Simulation summary

Crystal & Symmetry & System & Method & Remark & Result \\
\hline
dissociation of adsorbed cyclo[C(CH₂CH₃)(SiH₃)CHCHCHCH] into adsorbed EtCp and adsorbed SiH₃ on Ni/Si-terminated NiSi(010), with axes b < a < c & - & - & harmonic transition-state theory on r2SCAN+rVV10//rev-vdW-DF2 & the same calculation in rev-vdW-DF2 missed its lab check on barriers; a pose with a barely broken bond is lower & log10 of the reverse rate constant in s⁻¹ at 300 °C, per site at unit coverages -1.5 \\
tetragonal rutile stannic oxide & - & Au replacing Sn (Au_Sn), in its lowest form at each charge & HSE & the spin is unsure; the supercell may bias an open shell's anisotropy; not checked against measurements & lowest principal value of the elastic dipole tensor for q = -1, EF = E_VBM (positive = expansive) 5.2 eV; second-largest principal value of the elastic dipole tensor Pij at q = -1 with the Fermi level at the valence band edge (positive sign for expansion) 7.8 eV; largest elastic dipole eigenvalue at charge -1, Fermi energy at the valence-band maximum (positive if the lattice expands) 8.7 eV \\
gas-phase ligand metathesis Ta(N(CH₃)₂)5 + SiH₂Cl₂ ⟶ Ta(N(CH₃)₂)4Cl + SiH₂ClN(CH₃)₂ & - & - & ωB97M-V//ωB97X-D3(BJ) & - & Eckart tunneling coefficient of the highest-lying transition state at 100 °C 1; Eckart tunneling coefficient of the highest-lying transition state at 200 °C 1; Eckart tunneling coefficient of the highest-lying transition state at 300 °C 1; Eckart tunneling coefficient of the highest-lying transition state at 400 °C 1 \\
metal-ferroelectric-metal stack of (001)-oriented Pca2_1 Hf₀.₅Zr₀.₅O₂ and Co-terminated CoSi₂(001) at zero bias & - & 8 cation planes thick, ordered alloy, fluorite-type CoSi2 strained to fit the film, abrupt single-domain model, polarization counted from cubic fluorite & RPBE on r2SCAN+rVV10 geometries & not checked against measurements; the electrode is strained by up to 5.1% & out-of-plane electric field in the film (negative when opposite to the polarization) 8.6 MV/cm \\
Co(acac)2 + SiHCl₃ → Co(SiCl₃)(acac) + Hacac (gas-phase silylation) & - & Hacac: acetylacetone (enol), acac: acetylacetonate & ωB97M-V//ωB97X-D3(BJ) & not checked against measurements; the saddle lies below the separated products & enthalpy of activation at 298 K relative to the separated reactants on the quartet path 134.8 kJ/mol \\
the aqueous cleavage of the Ti-O bond of Ti(OH)F2-OTi(OH)3 (a cluster model of TiO2) by water & - & 3 further explicit waters, in pure water, hydrolysis & LC-ωPBE-D3(BJ)/SMD//B3LYP-D4 & this method missed its lab check; the metal has fewer neighbors than in many solids, so may react far more easily than its film; the metal may hold too few waters; ωB97M-V's barriers on metals are below measured ones; forms with a further bridge, which can be much lower, were left out & ΔG‡ at 25 °C (maximum rise in G from the reactants or any prior minimum) 31.4 kJ/mol; decadic logarithm of the Eyring–Polanyi rate per bond in s⁻¹ at 25 °C in neat water 7.3 \\
α-cristobalite SiO₂(101) with a single-silanol density of 4.9 nm⁻² & - & band of the Si-O stretch of OH bonded to Si (mixed with the bend of OH bonded to Si; motion of the slab's own bonds; 5 modes per cell) at the reacting site before the step O-H* + Ir(EtCp)(cod) → O-Ir(cod)* + EtCpH (cod = 1,5-cyclooctadiene), 1.6 nm² cell & GGA-PBEsol & - & mean length of the bonds involved in the stretch 1.641 Å \\
nickel & #225 & - & GGA-PBEsol & not checked against measurements & area-normalised bulk conductance in the ballistic limit ([111] direction, 300 K) 1.82 ×10¹⁵ S/m² \\
bond scission in Ti(CH₃)Cl₃* yielding Ti(CH₃)Cl₂* + Cl* on TiSi₂(111) (Strukturbericht C54, Si-terminated, 8.8 preadsorbed Si* per nm²) & - & 1.36 nm² cell & rev-vdW-DF2 & - & dTS(Ti-Cl), breaking bond 2.70 Å; absolute value of the transition-state imaginary frequency, frozen slab 73 cm-1; net Bader charge of the adsorbate at the transition state -0.32 e; ZPE correction to the forward barrier -0.01 eV \\
zircon-type ZrSiO₄ & - & complex of P replacing Si and an O vacancy (P_Si–V_O), charge 0, spin 1/2, about Cs symmetry, nucleus: O with 1 Si at 1.63 Å and 2 Zr at 2.12 to 2.28 Å, 5.77 Å from the atom with the most spin & HSE & - & ¹⁷O isotropic hyperfine coupling constant -11.7 MHz; A_dip(¹⁷O) (A∥ = A_iso + 2A_dip) -0.65 MHz; CQ(¹⁷O) -2.99 MHz; η 0.76; spin density integrated over the atom's Voronoi cell 0.007 electrons; s-orbital spin population in the atom's PAW sphere 0.001 electrons \\
wurtzite ZnO(101̄0) hydroxylated to 3.0 terminal and 3.0 bridging OH plus 3.0 adsorbed H₂O per nm² & - & C atom (in C9H21O3Ti; bonded to 3 H and C; one of 6 alike) of the adsorbed product of the step O-H* + Ti(OiPr)4 → O-Ti(OiPr)3* + iPrOH, coverage 0.75 per nm² & HSE06 ΔSCF on r2SCAN+rVV10 geometries & its lab check passed, but had no case like this; the product may have lower forms & EB(C 1s) (adsorbate-free surface E_vac = 0, calibrated to one experimental line) 289.69 eV \\
amorphous indium-gallium oxide (3:1 In:Ga) & - & O atom (bonded to 4 In; to 3 In without the defect; 3.23 Å from the defect) at an O vacancy holding one H (charge +1; as H on metal; the missing O was bonded to 4 In; nearest metals In at 2.2 Å, In at 2.3 Å, In at 2.3 Å, In at 2.4 Å and In at 3.6 Å) & HSE06 on r2SCAN geometries & such values missed their lab check; a learned potential made the glass & ¹⁷O quadrupole coupling constant (C_Q) 1.15 MHz \\
hydroxylated m-HfO₂(1̄11) with 2.3 terminal and 2.3 bridging OH groups per nm² & - & band of the symmetric C-H stretch of CH3 bonded to C (2 modes per cell) at the reacting site after the step O-H* + GaEt3 → O-GaEt2* + C2H6, 1.3 nm² cell & r2SCAN+rVV10 & the product may have lower forms & mean length of the bonds involved in the stretch 1.098 Å; Cartesian spring constant between the bonded atoms along the internuclear axis 28.3 eV/Å² \\
product-complex minimum on the gas-phase potential energy surface for the protolysis GaHF₂ + H₂ → GaH₂F + HF & - & singlet & ωB97X-D3(BJ) & - & d(H–F) for the bond formed by the reaction 0.98 Å; H-F Mayer bond order (bond formed by the reaction) 0.81 \\
tantalum metal & #229 & Feᵢ diffusion & PBEsol on r2SCAN geometries & the same calculation in r2SCAN missed its lab check & highest saddle-point energy relative to the substitutional solute 2.85 eV \\
HfO₂ + 12.5 at.% Ce (cation basis), orthorhombic Pbca, antipolar & - & clamped to the polar phase's (111) plane at -2% biaxial strain, in its own lowest orientation, one quasi-random Hf28Ce4O64 cell & DFT-LDA & not checked against measurements & film energy relative to the polar orthorhombic phase (Pca2_1) film -12.5 meV per formula unit \\